Calculated properties

Compound, Space group, Theory, V_zz(Cu) [×10²¹ V/m²], Asymmetry parameter η of the Cu EFG tensor, Cu quadrupolar coupling magnitude [MHz], Cu NQR frequency ν_NQR (highest line) [MHz], V_zz(S) [×10²¹ V/m²], Asymmetry parameter η of the S EFG tensor
C10H8ClCuN2S, P-1, r²SCAN+rVV10, 3.75, 0.64, 19.9, 10.6, 19.8, 0.45